## Cl6 Li2 Os1 in No. 148, sheet, layer number N = 1
r2SCAN results
electron spin polarization in an energy window around E_F: -100 %
highest spin magnetic moment among all atomic sites: 1.323 μ_B

## P1 S4 V1 in No. 12, sheet, layer count 2
PBEsol+DMFT results
long-time d-shell moment in the paramagnet (maximum over sites): 1.522 μ_B
maximum short-time (τ = 0) d-shell moment: 2.212 μ_B

## Pd3Al in Pm-3m
LDA results
density of states within about 0.4 eV of the Fermi energy: 0.715 states/eV per atom

## Cd4 S5 Se1 Zn2 in No. 1
HSE06 results
Debye temperature (elastic): 252.0 K

## Ge4 Si1 Sn5 in No. 8
r2SCAN results
length of lattice vector a: 14.29 Å
lattice constant b: 4.306 Å
c: 10.55 Å

## Au1 Ba2 in No. 140
PBEsol results
V/N: 38 Å³/atom

## Cu1 S1 Te1 Y1 in No. 14
MS1 results
theoretical smallest valence-to-conduction band gap at the same k-point: 0.775 eV

## Ag1 Cd2 F12 K1 La2 in No. 174
PBEsol results
formation energy per atom: -3.0 eV per atom